Calculated properties

r²SCAN+SOC gives the point defect As$_{Sc}$[0] (next to 2 As, 1 S and 3 Te) in Sc$_8$As$_3$Te$_4$S in R$\bar{3}$m (32-atom host supercell) a D(E) averaged from about 0.4 eV below to about 0.4 eV above E$_F$ of 0.428 states/eV per atom.

DFT (LDA) gives the point defect N$_{S}$ in a sheet of NiSeS (doped with 12.5% nitrogen) a D(E) averaged from about 0.4 eV below to about 0.4 eV above E$_F$ of 0.575 states/eV per atom.

HISS gives the point defect Pb$_{In}$ (site 2 of 4) in In$_4$Au$_3$SnBi in P3m1 (1-in-16 replacement) a D(E) averaged from about 0.4 eV below to about 0.4 eV above E$_F$ of 0.294 states/eV per atom.

DFT (LDA) gives the point defect Se$_{Pd}$[0] (site 2 of 2) in PtPd$_3$Se$_8$ in C2/m (36-atom host supercell) a D(E) averaged from about 0.4 eV below to about 0.4 eV above E$_F$ of 0.370 states/eV per atom.

rVV10 predicts that the point defect V$_{Se}$[0] (site 3 of 5) in ordered Zr$_{0.2}$Ti$_{0.8}$Se$_2$ in P$\bar{3}$m1 (45-atom host supercell) has a D(E) averaged from about 0.4 eV below to about 0.4 eV above E$_F$ of 0.480 states/eV per atom.

MS0 gives the point defect V$_{Ti}$[0] in Ti$_2$FeIr in P4/mmm (32-atom host supercell) a D(E) averaged from about 0.4 eV below to about 0.4 eV above E$_F$ of 0.507 states/eV per atom, a spin polarization P close to the Fermi level of 39.92 %, a net spin magnetisation per cell of 3.202 μB and a largest atomic spin magnetic moment of 1.039 μB.

DFT-r2SCAN predicts that the point defect Ge$_{Se}$[0] (next to 3 In and 1 Sn) in SnGeIn$_4$Se$_8$ in R3m (28-atom host supercell) has a D(E) averaged from about 0.4 eV below to about 0.4 eV above E$_F$ of 0.160 states/eV per atom.

r²SCAN+SOC gives Ga$_4$AlBN$_4$Sb$_2$ in Cm a D(E) averaged from about 0.4 eV below to about 0.4 eV above E$_F$ of 0.135 states/eV per atom.

DFT-PBEsol gives Hf$_6$PtAl$_2$ in P$\bar{6}$2m a D(E) averaged from about 0.4 eV below to about 0.4 eV above E$_F$ of 0.843 states/eV per atom.

DFT-r2SCAN predicts that CaRh$_3$O$_4$ in Pm$\bar{3}$n has a D(E) averaged from about 0.4 eV below to about 0.4 eV above E$_F$ of 0.819 states/eV per atom.

DFT-PBEsol gives Cs substituting for Ba (14-fold site) in Ba5Bi3 in P63/mcm (1 in 20) a D(E) averaged from about 0.4 eV below to about 0.4 eV above E$_F$ of 0.478 states/eV per atom.

WC gives RuPtCoAl$_3$ in P4mm a D(E) averaged from about 0.4 eV below to about 0.4 eV above E$_F$ of 0.379 states/eV per atom, a spin polarization P close to the Fermi level of 0.53 % and a largest atomic spin magnetic moment of 0.274 μB.

DFT-HSE06 gives the point defect Fe$_{Bi}$ in Cu$_2$InBi$_2$Se$_2$O$_4$ in I4/mmm (1-in-8 replacement) a D(E) averaged from about 0.4 eV below to about 0.4 eV above E$_F$ of 0.162 states/eV per atom, a spin polarization P close to the Fermi level of -0.12 %, a net spin magnetisation per cell of 3.016 μB and a largest atomic spin magnetic moment of 2.693 μB.

HISS gives Y$_2$HfIr$_3$ in P4/mmm a D(E) averaged from about 0.4 eV below to about 0.4 eV above E$_F$ of 0.293 states/eV per atom.

rVV10 gives vanadium incorporated on the tantalum sublattice (next to 1 S and 5 Se) in TaWSSe$_3$ in Cm (1-in-4 replacement) a D(E) averaged from about 0.4 eV below to about 0.4 eV above E$_F$ of 0.330 states/eV per atom, a spin polarization P close to the Fermi level of -3.14 %, a net spin magnetisation per cell of 1.903 μB and a largest atomic spin magnetic moment of 1.169 μB.

BEEF-vdW predicts that the point defect Ga$_{Al}$ in CrMn$_2$Al in P4/mmm (doped with 25% gallium) (remark: doubtful) has a D(E) averaged from about 0.4 eV below to about 0.4 eV above E$_F$ of 1.125 states/eV per atom, a spin polarization P close to the Fermi level of -28.75 %, a net spin magnetisation per cell of 13.78 μB and a largest atomic spin magnetic moment of 3.048 μB.

TM predicts that Y7Pd2S2 in Imm2 has a D(E) averaged from about 0.4 eV below to about 0.4 eV above E$_F$ of 0.920 states/eV per atom.

DFT (LDA) gives vanadium incorporated on the manganese sublattice in G-phase MnAl$_{12}$ (1-in-4 replacement) a D(E) averaged from about 0.4 eV below to about 0.4 eV above E$_F$ of 0.350 states/eV per atom.

r²SCAN-L predicts that Ba2AuSb in P4/mmm has a D(E) averaged from about 0.4 eV below to about 0.4 eV above E$_F$ of 0.354 states/eV per atom.

DFT-r2SCAN predicts that the point defect V$_{Cr}$[0] in CrRu$_2$Co in P4/mmm (32-atom host supercell) (remark: doubtful) has a D(E) averaged from about 0.4 eV below to about 0.4 eV above E$_F$ of 1.003 states/eV per atom, a spin polarization P close to the Fermi level of 0.73 %, a net spin magnetisation per cell of 1.283 μB and a largest atomic spin magnetic moment of 2.707 μB.

DFT-r2SCAN predicts that the point defect Ga$_{Ta}$ in TaB$_2$ (tantalum diboride) in P$\bar{3}$m1 (1-in-18 replacement) has a D(E) averaged from about 0.4 eV below to about 0.4 eV above E$_F$ of 0.307 states/eV per atom.

DFT-r2SCAN gives FeNiB in Pnma a D(E) averaged from about 0.4 eV below to about 0.4 eV above E$_F$ of 0.426 states/eV per atom, a spin polarization P close to the Fermi level of -49.11 % and a largest atomic spin magnetic moment of 2.606 μB.

DFT-HSE06 predicts that the point defect V$_{Ir}$[0] in Sr$_2$Ir$_2$GaSi in P4mm (24-atom host supercell) has a D(E) averaged from about 0.4 eV below to about 0.4 eV above E$_F$ of 0.416 states/eV per atom.

r²SCAN+SOC predicts that ScTi$_7$In$_2$C$_4$P$_2$ in P3m1 (dopant pair: middle) has a D(E) averaged from about 0.4 eV below to about 0.4 eV above E$_F$ of 0.467 states/eV per atom.